Computed values

r2SCAN with HSE06 band edges run on CdCu2SiTe2S2 (space group Fmm2, #42), aluminum atom occupying a silicon lattice site finished: (0/-) level relative to the valence band maximum = 0.05 eV, (0/-) level's depth below the conduction band minimum = 1.12 eV
r2SCAN+rVV10 run on Cu5SeS2 (space group I4/mmm, #139) finished: layer strain upon isolation from the bulk = -0.6 %, centre-to-centre layer separation in the crystal = 8.79 Å, shortest interlayer contact = 3.56 Å